DFT results

When Ti diffusion along the Σ7(321)[1̄11] STGB in fcc Al is calculated with r²SCAN (remark: this method missed its lab check; metastable, as the host can rebuild around the defect), the migration barrier of the Ti_Al–V_Al complex in the [1̄11] direction is 1.25 eV and the migration barrier of the Ti_Al–V_Al complex in the [14̄5] direction is 1.25 eV.